Calculated properties

With HSE06, we obtain for neutral Cu in an interstitial position (Cu(i)) in RaCoO6At (P312) (calculated in a cell of 27 atoms) a calculated widest DOS gap near the Fermi level EF of 1.436 eV, a calculated gap between the highest occupied and lowest unoccupied levels of 0.080 eV, a net spin magnetization integrated over the cell of 1 μ_B and a maximum atom-resolved spin moment of 0.075 μ_B.
Calculations on LiCdPSe4 (I-4) with rVV10 yield a harmonic mean of the directional hole effective masses of 0.784 m_0.
With PBEsol, we obtain for RuIrCu (P4/nmm) an electronic density of states near the Fermi level (within about 0.2 eV) of 0.724 states/eV per atom, an isotropic shear modulus μ (Hill approximation) of 148.7 GPa, a Hill-averaged Young's modulus of 377.3 GPa, an elastic stiffness constant C11 of 533.4 GPa, an elastic stiffness constant C12 of 146.7 GPa and an elastic stiffness constant C13 of 198.3 GPa.
In experiments on MnGaGe (P4/nmm), the ordered moment is 1.66 μB (Cu2Sb type, for Mn, M(I) site). Calculations on MnGaGe (P4/nmm) with PBEsol yield an electronic density of states near the Fermi level (within about 0.4 eV) of 0.590 states/eV per atom, a spin polarization P close to the Fermi level of -39.14 % and a maximum atom-resolved spin moment of 1.787 μ_B.